Calculated properties

* Ga4TeSeS2 (space group P3m1), 1 + 1 superlattice: PET-OMat-S+D3(BJ) (machine-learned potential) bulk modulus 31 GPa
* Ca1 Co2 Ge1 Si1 (space group I4mm, #107): SevenNet-l3i5 (machine-learned potential) bulk modulus 100 GPa
* V6GaNi (space group P-4m2), 2 + 2 superlattice: PET-OMat-S (machine-learned potential) bulk modulus 170 GPa
* Ni1 Pt1 Ti6 (space group F4_132, #210), 2/2 SL: PET-OMat-S (machine-learned potential) bulk modulus 139 GPa
* Fe6SiGe (space group P-4m2), 2 + 2 superlattice: LDA bulk modulus 215 GPa
* C3 Zn2 (space group C2/m, #12): PET-OMat-S (machine-learned potential) (remark: doubtful) bulk modulus 125 GPa
* Pt5Cd (space group Cmmm): SevenNet-0 (machine-learned potential) bulk modulus 201 GPa
* Hf4 Ru1 W1 (space group P4/mmm, #123): MACE-MPA-0 (machine-learned potential) bulk modulus 137 GPa
* Fe1 Hf1 Zn4 (space group F-43m, #216): SevenNet-0 (machine-learned potential) bulk modulus 117 GPa
* Al1 As1 Cs1 H1 (space group P3m1, #156): LDA bulk modulus 39 GPa
* ordered Cd0.5Hg0.5Se (space group P-4m2, #115), 3/3 SL: r²SCAN bulk modulus 51 GPa
* B4 Cr1 Mn1 (space group P6/mmm, #191), 2/2 SL: LDA (remark: doubtful) bulk modulus 303 GPa
* ordered In0.25Al0.5Ga0.25As0.25P0.25Sb0.5 (space group P1, #1), 1/1 SL: PET-OMat-S (machine-learned potential) bulk modulus 55 GPa
* NiPtAl4 (space group Pmmn), 2 + 2 superlattice: PBEsol bulk modulus 129 GPa
* SrCaNb2O6 (space group P4/mmm), 1 + 1 superlattice: PBEsol bulk modulus 191 GPa
* Ta1 Ti1 W2 (space group Pmma, #51), 2/2 SL: PET-MAD-S 1.6 (machine-learned potential) bulk modulus 193 GPa